Crystal; Symmetry; System; Method; Result
cubic LaAlCl6; Fm-3m, cubic; -; PET-MAD-S 1.6 (machine-learned potential); atomic volume 33.1 Å^3/atom
cubic Bi12SnO20; I23, cubic; -2.4% strain applied along the [111] axis; MACE-MPA-0 (machine-learned potential); atomic volume 16.9 Å^3/atom
tetragonal TiCr3Al2; P4/mmm, tetragonal; -; DFT (PBEsol); lowest zone-center optical phonon frequency (negative if imaginary) 157.1 cm-1
Be2Ge2PBi3; C2; -; hybrid DFT (HSE06); atomic volume 24.8 Å^3/atom
cubic MnFePtGa; F-43m, cubic; -; BLYP; total magnetic moment per atom 1.09 μ_B/atom
orthorhombic NaLi2S9; Imm2, orthorhombic; -; DFT (r2SCAN); D(E) averaged from about 0.4 eV below to about 0.4 eV above EF 0.171 states/eV per atom
Ga7Al; Fm-3m; -; r2SCAN-L; atomic volume 18.0 Å^3/atom
tetragonal ordered Sc0.8Al0.2N; I4/m, tetragonal; -; hybrid DFT (HSE06); calculated smallest valence-to-conduction band gap at the same k-point 2.259 eV
tetragonal SrLiN; I4mm, tetragonal; -; hybrid DFT (HSE06); atomic volume 15.9 Å^3/atom
Sr3ZnGa3Si2; P-62m; -; DFT (PBEsol); "elastic stiffness constant C33 94.90 GPa; elastic stiffness constant C44 41.40 GPa; Hill-averaged Poisson ratio 0.247; polycrystalline longitudinal sound velocity 4.253 km/s; transverse sound velocity vt of the polycrystalline aggregate 2.465 km/s; elastic-constant Debye temperature TD 288.8 K"
monoclinic PbMgCd2Zn2Se6; Cm, monoclinic; -; DFT (PBEsol); "mean electronic dielectric constant ε∞ 7.907; long-wavelength refractive index n∞ averaged over polarisation directions 2.812"
cubic MnGa4; Im-3m, cubic; (001) plane strained biaxially by +1%; DFT (r2SCAN); "density ρ 6.322 g/cm3; average distance from each atom to its closest neighbor 2.424 Å; shortest Mn nearest-neighbour distance 2.424 Å; longest Mn bond length in the first coordination shell 2.424 Å; relative change in the (001) interplanar spacing -0.604 %"